[DFT-HSE06] RbVBr6 (C2/m): calculated band gap = 1.38 eV
[DFT-HSE06] AlInMgO4 (R3m, #160): calculated band gap = 4.31 eV
[DFT (LDA)] B2 nickel monoaluminide (Pm-3m, #221), uniaxial [110] strain of +1%: calculated band gap = 0.00 eV; vs measured: unstrained NiAl (CsCl structure, Pm-3m): band gap 0 eV (metallic, no gap)
[DFT-HSE06] NaBaTeF (P4/nmm): calculated band gap = 3.49 eV
[DFT-HSE06] GaLa3O (Pm-3m, #221): calculated band gap = 0.00 eV
[B3PW91] HfMnO3 (R-3, #148): calculated band gap = 5.12 eV
[mBJ] β-Si3N4 (P63/m), -2% uniaxial strain along [0001]: calculated band gap = 5.98 eV; vs measured: unstrained Si3N4 (amorphous): band gap 5.0 eV (approximate value)
[DFT-HSE06] Y2SH4 (R-3m, #166): calculated band gap = 1.88 eV
[SCAN+rVV10] CoIr4 (I4/m, #87): calculated band gap = 0.00 eV
[DFT-PBEsol] TaSr3N3 (Cmcm, #63): calculated band gap = 0.82 eV
[DFT-PBEsol] Ag3Au (P6_3/mmc, #194): calculated band gap = 0.00 eV
[HSEsol] AgCaP (P6_3/mmc, #194): calculated band gap = 0.79 eV
[DFT-HSE06] Co3PtGe2 (P4mm, #99): calculated band gap = 0.00 eV
[evGW@r²SCAN] BiIn2SbS6 (Pmn2_1, #31), +1.5% (100) biaxial strain: calculated band gap = 2.67 eV
[HSE06+D3(BJ)] NbTeS (P2/m): calculated band gap = 0.00 eV
[BEEF-vdW] Zr2BaNaO6 (P4/mmm, #123), cell parameters taken from NaBaNb2O6: calculated band gap = 0.00 eV